Ta(NMe2)5 adsorbed on hydroxylated anatase TiO2(001), with 4.7 terminal OH per nm², non-dissociative adsorption, θ = 0.78 nm⁻² by r²SCAN+rVV10 (remark: the gap nearly closes, so it's sensitive to the cell and method; the real surface's reconstruction is left out; at best metastable, as a reacted form is lower in r2SCAN+rVV10) → d_min(H_ads···Ti_surf), nonbonded 3.24 Å, largest change in Ta–N bond distance upon adsorption 0.010 Å
B2H6(ads) on TiN(111) with oxygen termination (1 ML, next nitrogen sites) and an H:O ratio of 1:3 in the terminating layer, H being bound to O, non-dissociative adsorption, θ = 1.08 nm⁻² by r²SCAN+rVV10 (remark: an idealized termination) → d_min(H_ads···Ti_surf), nonbonded 3.12 Å, largest change in B–H bond distance upon adsorption 0.006 Å
CH4 adsorbed on bare Ti(0001), coverage 0.84 per nm², intact by r²SCAN+rVV10 (remark: the slab's magnetism is unchecked; the slab's magnetism is probably much exaggerated) → d_min(H_ads···Ti_surf), nonbonded 2.93 Å, largest change in C–H bond distance upon adsorption 0.005 Å